First-principles data

We ran r2SCAN meta-GGA on a rhombohedral Os4AlSi3(11-23) slab in R3 and found that its surface energy per unit area is 2.48 J m-2.
We ran r2SCAN meta-GGA on hexagonal CaAl3C3 in P63/mmc and found that its width of the transparency window above the lowest plasmon is 0.00 eV, its width of the spectral range with hyperbolic behavior is 0.00 eV, its C*_ab is 12, its CIE L* is 45, its a* (CIE 1976 L*a*b*) is -4 and its CIE b* is -12.
We ran r2SCANh on trigonal ScMg3Al5C6 in P31m and found that its optical dielectric constant is 7.58, its lowest optical phonon frequency ω_opt(Γ) is 155 cm⁻¹ and its ω_max(Γ) with LO–TO splitting is 815 cm⁻¹.
We ran r2SCAN meta-GGA on orthorhombic LiAl3GeSb2 in Imm2 and found that its magnetic moment per atom is 0.00 μ_B/atom.
We ran r2SCAN meta-GGA on Li2BaEr4Te6 in R3m (remark: 4f moments left out) and found that its magnetic moment per atom is 0.00 μ_B/atom.
When Mg7BeSi16O40 in P2 is calculated with r2SCAN meta-GGA, the magnetic moment per atom is 0.00 μ_B/atom.
We ran r2SCAN+rVV10 on a tetragonal Cd6InSb4I3(001) slab in I-4m2 and found that its surface energy per unit area is 0.31 J m-2.
When KSb2O4 in Fd-3m is calculated with r2SCAN+rVV10, the cell volume per atom is 17.1 Å3/atom.
When monoclinic Pt3SeS2 in C2/c (temperature: 300) is calculated with r2SCAN meta-GGA, the largest principal value of the r2SCAN BTE lattice thermal conductivity tensor at 300 K is 40.59 W/(m·K), the κ_L (avg., isotopically pure, 300 K, r2SCAN-BTE) is 39.91 W/(m·K), the r2SCAN BTE 4ph share of heat-carrying phonon scattering at T = 300 K is 9.2 %, the κ-weighted median phonon MFP (r2SCAN, BTE, 300 K) is 176.5 nm, the κ_L along a at 300 K (BTE, r2SCAN) is 38.25 W/(m·K) and the lattice thermal cond. κ_latt ∥ b (T = 300 K, r2SCAN, Boltzmann eq.) is 38.75 W/(m·K).
We ran r2SCAN meta-GGA on LiNi7O8 in P-1 and found that its formation energy per atom is -1.25 eV per atom.
We ran r2SCAN meta-GGA on the (20-1) surface of Li6Pd5As in P2/m and found that its surface energy per unit area is 1.02 J m-2.
When orthorhombic NaCa2AlSe4 in Pmn21 is calculated with r2SCAN meta-GGA (remark: without LO-TO splitting), the maximum zone-center phonon frequency (no LO-TO splitting) is 358 cm⁻¹.